{"compound": "SiH3Br on Si-terminated tetragonal WSi2(112)", "method": "rev-vdW-DF2", "intra-adsorbate Si–H bond length [Å]": 1.49, "intra-adsorbate Si–Br bond length [Å]": 2.26}
{"compound": "SiH4 on Si-terminated C54 TiSi2(111) with 8.8 preadsorbed Si atoms per nm²", "system": "supercell area of 1.36 nm²", "method": "rev-vdW-DF2", "intra-adsorbate Si–H bond length [Å]": 1.49}